Calculated properties

Task: estimate the DFT (r2SCAN) result for an In atom (neighbours O at 2.15, 2.20, 2.26, 2.32 and 2.38 Å; H at 1.80 Å; nearest metal In at 3.33 Å; 1.8 Å from the defect) at an O vacancy holding one H (charge +1; as H on metal; the missing O was bonded to 4 In; nearest metals In at 2.0 Å, In at 2.4 Å, In at 2.5 Å, In at 2.6 Å and In at 3.4 Å) in amorphous form of In<sub>2</sub>O<sub>3</sub> (remark: not checked against measurements; a learned potential made the glass; without the cell's charged background, about 0.2 eV higher per unit of positive charge; with the core hole its sign may differ).
Answer: initial-state In 1s binding-energy shift (relative to its element's mean in the defect-free film) 0.29 eV and initial-state In 1s binding-energy shift (relative to the same atom without the defect) 0.28 eV

Task: estimate the DFT (r2SCAN) result for an In atom (bonded to 6 O; 2.50 Å from the defect) at interstitial H (charge +1; as a hydroxyl; nearest metals In at 2.5 Å, In at 2.5 Å, In at 2.6 Å, In at 3.1 Å and Ga at 3.3 Å) in amorphous 3:2:1 indium-gallium-zinc oxide (remark: not checked against measurements; a learned potential made the glass; without the cell's charged background, about 0.2 eV higher per unit of positive charge; with the core hole its sign may differ).
Answer: initial-state In 1s binding-energy shift (relative to its element's mean in the defect-free film) -0.28 eV and initial-state In 1s binding-energy shift (relative to the same atom without the defect) 0.12 eV

Task: estimate the DFT (r2SCAN) result for an In atom (bonded to 6 O; to 5 O without the defect; 2.86 Å from the defect) at interstitial H (charge -1; as a hydroxyl; nearest metals In at 2.5 Å, In at 2.5 Å, In at 2.6 Å, In at 2.9 Å and In at 2.9 Å) in non-crystalline In-Zn oxide of metal composition In:Zn = 5:1 (remark: not checked against measurements; a learned potential made the glass; the structure isn't a minimum in HSE06; it may ionize in a larger cell; metals trap two of the electrons, and in HSE06 such forms are almost never as stable as charge +1; includes a lasting rearrangement of the glass; without the cell's charged background, about 0.2 eV higher per unit of positive charge; with the core hole its sign may differ).
Answer: initial-state In 1s binding-energy shift (relative to its element's mean in the defect-free film) -0.06 eV and initial-state In 1s binding-energy shift (relative to the same atom without the defect) -0.13 eV

Task: estimate the DFT (r2SCAN) result for an In atom (with a share of the trapped electrons; neighbours O at 2.11, 2.18 and 2.20 Å; nearest metal In at 2.77 Å; 2.84 Å from the defect) at interstitial H (charge -1; as a hydroxyl; nearest metals Ga at 2.5 Å, Ga at 2.5 Å, In at 2.6 Å, In at 2.7 Å and In at 2.8 Å) in amorphous 4:1:1 indium-gallium-zinc oxide (remark: not checked against measurements; a learned potential made the glass; the structure isn't a minimum in HSE06; metals trap two of the electrons, and in HSE06 such forms are almost never as stable as charge +1; without the cell's charged background, about 0.2 eV higher per unit of positive charge; with the core hole its sign may differ).
Answer: initial-state In 1s binding-energy shift (relative to its element's mean in the defect-free film) 0.72 eV and initial-state In 1s binding-energy shift (relative to the same atom without the defect) 0.06 eV

Task: estimate the DFT (r2SCAN) result for an In atom (neighbours O at 2.06, 2.07, 2.13, 2.17 and 2.30 Å; nearest metal In at 3.19 Å; 2.55 Å from the defect) at interstitial H (charge +1; as a hydroxyl; nearest metals In at 2.6 Å, In at 2.6 Å, In at 2.9 Å, In at 3.4 Å and In at 3.5 Å) in non-crystalline In-Zn oxide of metal composition In:Zn = 2:1 (remark: not checked against measurements; a learned potential made the glass; without the cell's charged background, about 0.2 eV higher per unit of positive charge; with the core hole its sign may differ).
Answer: initial-state In 1s binding-energy shift (relative to its element's mean in the defect-free film) -0.14 eV and initial-state In 1s binding-energy shift (relative to the same atom without the defect) 0.38 eV